First-principles data

r2SCAN+rVV10 run on rutile-structured SnO2(110) after surface fluorination to 9.3 F/nm², top Sn atom (originally bonded to 5 O and 1 F) carrying 4 CF3COO (the surface has 4 F fewer), 1.29 nm^2 surface supercell (remark: a state may be metastable; sensitive to the slab's thickness) finished: Bader charge of the Sn atom = 2.65 e, Q_Bader(ligands, total) = -2.67 e, displacement of the Sn atom toward the vacuum = 2.98 Å, shortest surface bond of the Sn atom = 1.94 Å, number of remaining Sn–surface bonds = 1
r2SCAN on r2SCAN+rVV10 geometries run on hydroxylated wz-ZnO(0001) (5.6 μ-OH nm⁻²), surface Zn atom (bonded to 4 O; 1.3 Å below the adsorbate-free surface's top heavy atom; one of 2 alike) beside intact adsorbed CO2, θ = 0.92 nm⁻² (remark: the slab has an unscreened polarization field; a bond of the surface opens) finished: ground-state Bader charge of Zn = 1.29 e, atoms-in-molecules (AIM) charge on Zn with the core vacancy present and its charge counted = 1.88 e, CLS_max − CLS_min for Zn 2p3/2 over like atoms (initial state) = 0.23 eV
r²SCAN run on HfZrO4 [Pc], C on O's site next to W on Hf's site, polar orthorhombic phase, Hf and Zr in alternate (001) planes, charge 0, at a 3-fold site of O, C1 symmetry, local vibrational mode: the only one, mainly a stretch of W-C (remark: its lab check passed, but had no case like this) finished: ¹²C→¹³C isotope shift of the harmonic frequency for the defect's C atom = -39.2 cm-1
rev-vdW-DF2 run on hydroxylated α-Al2O3(1-102) with 4.1 terminal and 4.1 bridging OH per nm², ordered monolayer of the aminosilane C10H17NSi (O-H* + R-SiMe2(NMe2) → O-SiMe2R* + HNMe2, R = phenyl), 2.05 molecules/nm², 1 per cell (remark: this kind of calculation missed its lab check; such changes were mostly too negative) finished: work function change upon coating (vacuum level shift, no band bending) = 0.03 eV
GGA-PBEsol run on Ta at the coincidence interface of Cu(111) with Ti(0001), one solute atom per 0.66 nm², matched at 4:3 surface cells, rotated by 30°, Ti strained by -0.6% and -0.6% (remark: not checked against measurements; an idealized interface, with no sites tried inside the Ti) finished: segregation energy at the most stable site, relative to a substitutional site in bulk Cu (negative = favorable segregation) = -0.39 eV
PBEsol on r2SCAN geometries run on single-layer WSe2, one impact of a neutral 50 eV Ar atom, normally incident, offset 0.1 Å from the centre of the widest interatomic gap at the top, straight-line path 1.81 Å from an outermost Se and 1.94 Å from a second outermost Se, Ts = 0 K, at maximum projectile force (remark: not checked against measurements; one trajectory, not a mean) finished: potential energy V (zero for the slab at rest with the projectile far away) = 13.78 eV
rev-vdW-DF2 run on PtF4 adsorbed on Si-terminated PtSi(011) (axes b < a < c) precovered with 12.7 Pt per nm², 1.58 nm² cell (remark: this method missed its lab check on clean surfaces; the surface itself rearranges; the layer rearranges into a lower form than its reference; an adsorbed state may be short-lived; the layer is metastable) finished: adsorbate binding energy (negative = attractive) = -3.81 eV, change in adsorbate binding energy from the clean surface (positive = weakened, negative = strengthened) = 1.72 eV
r2SCAN+rVV10//rev-vdW-DF2 run on the reaction (CH3)2NNH2* → N(CH3)2* + NH2* on Rh(111) precovered with 2.5 Me-amd per nm², 1.57 nm² cell, Me-amd: N,N'-dimethylacetamidinate (remark: the same calculation in rev-vdW-DF2 missed its lab check on clean surfaces' barriers; the slab's lower magnetic state isn't used; the clean surface's cell may differ in width) finished: ΔETS relative to the clean surface (gas-phase reference for both) = 0.61 eV
HSE run on monoclinic HfO2 [P21/c], S on O's site next to W on Hf's site, charge +1, spin 1/2, on the O site with 4 Hf at a mean 2.20 Å, about C1 symmetry, nucleus: Hf with 7 O at 2.03 to 2.24 Å, 3.23 Å from the atom with the most spin finished: local spin population from Voronoi analysis = 0.000 electrons
HSE06-D3(BJ)//r2SCAN+rVV10 run on H-terminated Ge(111) (one H per surface Ge atom), etch step (*Ge)SiHF2 → *GeF + SiHF(g) (SiHF leaving), supercell cross-section 1.25 nm² (remark: r2SCAN+rVV10 missed its lab check on desorption) finished: ΔEr (final state: separated products) = 3.69 eV
r²SCAN run on SrF2 [Fm-3m], cleavage on the (111) plane, fluorite-type structure (remark: this method missed its lab check; leaves out plastic flow and lattice trapping) finished: Griffith critical stress intensity factor K_Ic = 0.296 MPa m^0.5
r2SCAN on HSE06 geometries run on MgO, interstitial H complexed with substitutional Ga on the Mg site, charge -1, spin 1/2, about C3v symmetry, nucleus: Mg with 1 H at 1.84 Å and 6 O at 2.11 to 2.25 Å, 2.88 Å from the atom with the most spin, mean of 3 alike (remark: this charge is never the stable one; the isotropic part lacks core polarization) finished: isotropic part of the ²⁵Mg hyperfine tensor = -1.45 MHz, b(²⁵Mg) = (A∥ − a)/2 = -0.40 MHz
PBEsol on r2SCAN+rVV10 geometries run on short-circuited W(110)/Hf0.5Zr0.5O2(001)/W(110) capacitor with a polar Pca2_1 film, 8 cation planes thick, ordered alloy, bcc W strained to fit the film, abrupt single-domain model, polarization counted from cubic fluorite, with W in place of all the outermost cations and 1 O added for each outermost cation at its top interface, polarized away from the top interface (remark: not checked against measurements; the film became distorted at an interface) finished: Φn(top interface) − Φn(stoichiometric top interface) = 0.84 eV
r2SCAN+rVV10 run on β-Si3N4(0001) at surface densities of 6.0 Cl nm⁻² and 6.0 NH nm⁻², etch step (*N)2SiCl2 + HF(g) → (*N)SiCl2F + *NH (HF breaking the Si-N back bond; once the site has reacted with 1 HCl; the site also has a dative bond to *NH2), supercell cross-section 1.50 nm² finished: Si-F distance at the transition state (a bond that the reaction forms) = 2.31 Å, N-H distance at the transition state (a bond that the reaction forms) = 1.35 Å, fluorine–hydrogen separation in the transition state for the bond that breaks = 1.12 Å, silicon–nitrogen separation in the transition state for the bond that breaks = 2.06 Å, lower bound on the magnitude of the TS imaginary frequency = 496 cm-1
RPBE on r2SCAN geometries run on Ru2Al3 [I4/mmm], Fe migration by the vacancy mechanism, on Al's site, paired with a vacancy of Al (remark: the same calculation in r2SCAN missed its lab check; an upper bound) finished: activation energy of diffusion at a fixed vacancy concentration = 0.66 eV
rev-vdW-DF2 with HSE06 band edges run on CdI2-type HfS2, substitutional Ni on the Hf site, μi = μi(pure element) for every species (remark: not checked against measurements) finished: midgap formation energy = 5.20 eV, lowest-formation-energy charge state at midgap = 0.00 e
r2SCAN+rVV10 run on rock-salt MgO with 4 Be for Mg in 16 formula units, one quasi-random cell, (001) film clamped to the lattice of VN, space group P1, pseudocubic axes a ≤ b (remark: this method missed its lab check; the film keeps a shear from its dopants' order; r2SCAN+rVV10 missed a lab check of how strain shifts anatase's soft mode) finished: soft-mode frequency ωs in the b direction = 510 cm-1, proportion of the ionic dielectric response along a arising from the soft phonon = 0.13
r2SCAN on HSE06 geometries run on monoclinic ZrO2 [P21/c], substitutional Au on the Zr site, charge 0, spin 1/2, about C1 symmetry, nucleus: O with 3 Zr at 2.08 to 2.18 Å, 2.71 Å from the atom with the most spin (remark: this charge is never the stable one; in a test radical the isotropic part was over 25% off the all-electron value) finished: isotropic ¹⁷O HFCC = -3.78 MHz, ¹⁷O anisotropic hfi parameter (A∥ − a)/2 = -4.51 MHz
optB88-vdW on rev-vdW-DF2 geometries run on pristine (100) facet of Cu, ordered monolayer of the alkyne C12H5F17 (R-C≡CH → RCC* + ½ H2, R = 1H,1H,2H,2H-perfluorodecyl), 2.25 molecules/nm², 1 per cell (remark: not checked against measurements; noisy by about 0.05 eV) finished: Φ_bare = 4.85 eV
transition-state theory on r2SCAN+rVV10 with rev-vdW-DF2's prefactor run on O/RuO2(110) (single adatom, bare surface) (remark: this method missed its lab check on barriers; the slab's magnetism may be an artefact) finished: k_hop per path along the easiest direction (T = 25 °C) = 2.4e-12 s⁻¹, k_hop per path along the easiest direction (T = 100 °C) = 1.8e-07 s⁻¹, k_hop per path along the easiest direction (T = 250 °C) = 0.067 s⁻¹, k_hop per path along the easiest direction (T = 400 °C) = 82 s⁻¹
HSE run on 3C-SiC [F-43m], P on Si's site next to a vacancy of C, 3C polytype, charge +2, spin 1/2, about C3v symmetry, nucleus: P with 3 C at 1.82 Å, part of the defect and with the most spin (remark: the isotropic part lacks core polarization) finished: ³¹P isotropic hyperfine interaction a_iso = 1028 MHz, anisotropic part of the ³¹P hyperfine tensor, (A∥ − a_iso)/2 = 142 MHz
r2SCAN+rVV10 run on orthorhombic Sb2Se3 [Pnma], substitutional Be on the Sb site, Wyckoff position 4c, coordinated by 6 Se at an average distance of 2.95 Å finished: QTAIM charge of the Be atom with the defect in the +1 charge state = 1.63 e, QTAIM charge of the Be atom with the defect in the -1 charge state = 1.63 e
r2SCAN+rVV10 run on Si(111) slab with H atoms on the remaining surface sites, gain peak (mostly the Si-H stretch of SiH bonded to three Si) in the infrared difference spectrum (after less before, reacting groups only, field normal to the surface, 20 cm-1 line width) of the step Si2H6(g) → Si2H5* + H* (at two neighbouring top atoms (bare Si and bare Si)), supercell cross-section 1.2 nm² (remark: not checked against measurements; the product may have lower forms) finished: IR intensity gain per cell, expressed as a single line of equal peak height = 9.7 km/mol
harmonic transition-state theory on RPBE//rev-vdW-DF2 run on reaction Ru(cod)(CO)3* + O* → Ru(cod)(CO)2* + CO2* on Ru(0001) precovered with 7.5 O per nm², 1.59 nm² cell, cod: 1,5-cyclooctadiene (remark: a ligand is bound by another atom than usual; the barrier may be too low, as DFT didn't follow the whole path; DFT didn't follow the whole path; may be too fast, as any rise to the separated fragments isn't counted) finished: log10 k_fwd (s⁻¹ per site, unit coverages) at 200 °C = -7.1, log10 k_fwd (s⁻¹ per site, unit coverages) at 300 °C = -3.4, log10 k_fwd (s⁻¹ per site, unit coverages) at 400 °C = -0.9
r2SCAN+rVV10 run on shorted capacitor of polar (Pca21) ZrO2 (001) on Ti-ended TiN(111) and under Mo(110), 8 cation planes thick, rock-salt TiN and bcc Mo strained to fit the film, abrupt single-domain model, polarization counted from cubic fluorite (remark: not checked against measurements; a band edge is near the Fermi level in r2SCAN+rVV10, so carriers may spill into the film; electrons in the film probably pin an interface's barrier; such voltages were far off in lab checks, mostly with the wrong sign) finished: built-in voltage Vbi (top minus bottom electron barrier, D = 0) = 0.93 V
r²SCAN run on GaAs, substitutional S on the As site complexed with a Ga antisite on the As site, ground-state structure at each charge state q (remark: the spin is unsure) finished: relaxation volume in charge state +1 with the Fermi level at the valence band maximum = 2.2 Å³, charge-state +1 relaxation volume, Fermi level pinned to the conduction band edge = 19.9 Å³, (dE_f/dε_∥)_min over orientations, (001) biaxial strain, tension positive, q = +1, EF = E_VBM = -25 meV/%, biaxial strain coefficient of the defect formation energy ((001) plane, tensile positive), highest value over all orientations, charge state +1, Fermi energy at the valence-band edge = -4 meV/%, minimum ∂E_form/∂ε over orientations, uniaxial tension along [110] with lateral relaxation, charge state +1, Fermi level at Ev = -38 meV/%, max ∂E_form/∂ε for [110] uniaxial stress, tension positive, maximum taken over orientations, charge state q = +1, εF = VBM = 12 meV/%
r2SCAN+rVV10 run on antipolar orthorhombic (Pbca) ZrO2 with N on 3.12% of the anion sites and Cl on 3.12% of the anion sites, Zr32O60N2Cl2 supercell, zero stress finished: Q_Bader(Zr), mean = 2.67 e, Q_Bader(O), mean = -1.34 e, Q_Bader(N), mean = -1.65 e, Q_Bader(Cl), mean = -0.70 e
optB86b-vdW on r2SCAN geometries run on Ta4N3 [I4/mmm], substitutional Si on the Ta site, ordered-vacancy NaCl-type structure, most stable of the symmetry-inequivalent sites (remark: not checked against measurements) finished: dissolution energy of Si with elemental bulk Si and Ta as reference states = 2.40 eV
LC-ωPBE-D3(BJ)/SMD//B3LYP-D4 run on Si-N cleavage reaction in silicon nitride wet etching by aqueous H2PO4⁻ (model cluster Si(NH2)2(OH)-N(SiH3)2), microsolvated by 3 extra waters, 1 mol/L etchant, associative route (remark: this method missed its lab check; ωB97M-V's Si-N barriers are far below those from measured etch rates) finished: Δ‡G at 25 °C (greatest increase from the reactants or any preceding local minimum) = 29.7 kJ/mol, log10 of the per-bond transition state theory rate in s⁻¹ at 25 °C in 1 M etchant = 7.6
r²SCAN run on AlCu [C2/m], off-center N_Cu, the 4i Cu position whose shortest interatomic distance is 2.38 Å, to Al, lattice parameter β = 125° (remark: another form may be the real one; another form has nearly the same energy) finished: relaxation volume V_rel calculated with a supercell of 240 lattice sites = -1.8 Å³, N defect-atom offset from the site center, Δr = 1.45 Å
r2SCAN+rVV10 on rev-vdW-DF2 geometries run on pristine (0001) facet of Co, ordered monolayer of the carboxylic acid C12H22O2 (R-COOH → RCOO* + ½ H2, R = undec-10-enyl), 3.81 molecules/nm², 1 per cell (remark: not checked against measurements) finished: ΔE_rxn per molecule (vs uncoated surface + gas, negative if favourable) = -1.93 eV, Φ_bare = 5.12 eV
RPBE on r2SCAN+rVV10 geometries run on a shorted capacitor of polar (Pca21) ZrO2 (111) between Ru(0001) electrodes, 8 cation planes thick, hcp Ru strained to fit the film, abrupt single-domain model, polarization counted from cubic fluorite (remark: not checked against measurements) finished: out-of-plane electric field Ez inside the film (negative if antiparallel to P) = 1.1 MV/cm